{"formula": "barium iridium oxide (BaIrO3)", "sg": "P63mc, hexagonal", "case": "(10-10) surface, 19.8 Å thick layer", "xc": "HSE06 hybrid DFT", "DOS within ~0.2 eV of EF [states/eV per atom]": 0.298}
{"formula": "intermetallic La4AgAl", "sg": "P4/mmm, tetragonal", "xc": "HSE06 hybrid DFT", "DOS within ~0.2 eV of EF [states/eV per atom]": 0.956}
{"formula": "molybdenum cobalt silicide (MoCo3Si5)", "sg": "P3m1, trigonal", "case": "(11-20) surface, 7.5 Å thick layer", "xc": "DFT-LDA", "DOS within ~0.2 eV of EF [states/eV per atom]": 0.515}
{"formula": "cobalt tin germanide (Co2SnGe)", "sg": "P21/c, monoclinic", "case": "(001) surface, 8.1 Å thick layer", "xc": "DFT (PBEsol)", "DOS within ~0.2 eV of EF [states/eV per atom]": 1.055}
{"formula": "intermetallic HfIn2", "case": "film, in (001) orientation,, approx. thickness 13 Å, Ga instead of the outermost In", "xc": "DFT (PBEsol)", "DOS within ~0.2 eV of EF [states/eV per atom]": 0.430}
{"formula": "intermetallic RhSn4(110)", "sg": "I41/acd, tetragonal", "case": "8.9 Å thick layer", "xc": "SG4", "DOS within ~0.2 eV of EF [states/eV per atom]": 0.394}
{"formula": "intermetallic TiRuAgAl", "sg": "I-4m2, tetragonal", "xc": "HSEsol", "DOS within ~0.2 eV of EF [states/eV per atom]": 0.472, "average electron speed at the Fermi level [10⁵ m/s]": 4.830}
{"formula": "intermetallic SrCa5Zn4(101)", "sg": "P4/mmm, tetragonal", "case": "10.8 Å thick layer", "xc": "r2SCAN meta-GGA", "remark": "doubtful", "DOS within ~0.2 eV of EF [states/eV per atom]": 0.861}
{"formula": "intermetallic MgLa2Y(110)", "sg": "P4mm, tetragonal", "case": "10.4 Å thick layer", "xc": "BLYP", "DOS within ~0.2 eV of EF [states/eV per atom]": 1.434}
{"formula": "Ta3Pt4", "case": "(110) film, about 7 Å thick, with Mo for the outermost Ta", "xc": "EV93", "DOS within ~0.2 eV of EF [states/eV per atom]": 0.910, "spin polarization near the Fermi level [%]": 3.83, "maximum site-projected spin moment [μ_B]": 1.005}
{"formula": "intermetallic PdAu6In2(100)", "sg": "C2/m, monoclinic", "case": "8.9 Å thick layer", "xc": "DFT-LDA", "remark": "doubtful", "DOS within ~0.2 eV of EF [states/eV per atom]": 0.287}
{"formula": "RhAu4", "sg": "I4/m", "xc": "HSE06 hybrid DFT", "DOS within ~0.2 eV of EF [states/eV per atom]": 0.348}
{"formula": "intermetallic W7Mo5(100)", "sg": "C2/m, monoclinic", "case": "20.0 Å thick layer", "xc": "r2SCAN meta-GGA", "DOS within ~0.2 eV of EF [states/eV per atom]": 0.587}
{"formula": "C2Hf2N3Zr3(110)", "sg": "I4/mmm, tetragonal", "case": "9.2 Å thick layer", "xc": "HSEsol", "DOS within ~0.2 eV of EF [states/eV per atom]": 0.163}
{"formula": "intermetallic NbW2Mo3(010)", "sg": "Cmmm, orthorhombic", "case": "9.5 Å thick layer", "xc": "r2SCAN meta-GGA", "DOS within ~0.2 eV of EF [states/eV per atom]": 1.396}
{"formula": "intermetallic Ti4CuBi2(101)", "sg": "I4/mcm, tetragonal", "case": "6.5 Å thick layer", "xc": "DFT (PBEsol)", "DOS within ~0.2 eV of EF [states/eV per atom]": 1.540}
{"formula": "intermetallic Ni3Fe(0001)", "sg": "P63/mmc, hexagonal", "case": "6.0 Å thick layer", "xc": "r2SCAN meta-GGA", "DOS within ~0.2 eV of EF [states/eV per atom]": 0.728, "maximum site-projected spin moment [μ_B]": 3.251}
{"formula": "intermetallic IrPt", "case": "film, in (001) orientation,, slab thickness of about 8 Å", "xc": "HISS", "DOS within ~0.2 eV of EF [states/eV per atom]": 0.812}
{"formula": "barium cobalt nitride (Ba2CoN2)", "case": "film, in (001) orientation,, slab thickness of about 13 Å, indexed in the ordered cell, N atoms nearest the surface replaced with O", "xc": "DFT-LDA", "DOS within ~0.2 eV of EF [states/eV per atom]": 0.236, "spin polarization near the Fermi level [%]": -46.80, "maximum site-projected spin moment [μ_B]": 1.469}
{"formula": "intermetallic InGa4Bi", "case": "film, in (11-20) orientation,, slab thickness of about 7 Å", "xc": "HSE06 hybrid DFT", "remark": "doubtful", "DOS within ~0.2 eV of EF [states/eV per atom]": 0.349}
{"formula": "intermetallic MnFe3", "sg": "I4/mmm, tetragonal", "xc": "BEEF-vdW", "remark": "doubtful", "DOS within ~0.2 eV of EF [states/eV per atom]": 0.838, "average electron speed at the Fermi level [10⁵ m/s]": 2.992, "spin polarization near the Fermi level [%]": -29.94, "maximum site-projected spin moment [μ_B]": 2.055}
{"formula": "NiS2", "case": "(100) film, about 9 Å thick, with O for the outermost S", "xc": "HSE06 hybrid DFT", "DOS within ~0.2 eV of EF [states/eV per atom]": 0.468}
{"formula": "intermetallic Hf2IrPd", "sg": "C2/m, monoclinic", "xc": "r2SCAN meta-GGA", "DOS within ~0.2 eV of EF [states/eV per atom]": 0.637}
{"formula": "CGeV2(11-20)", "sg": "R3m, rhombohedral", "case": "5.9 Å thick layer", "xc": "DFT (PBEsol)", "DOS within ~0.2 eV of EF [states/eV per atom]": 0.865}